First-principles data

Task: estimate the DFT-r2SCAN result for PtSSb (Pmn21).
Answer: solar absorptance of a flat surface 54 % and T_vis (daylight, 200 nm thick film) 0.0 %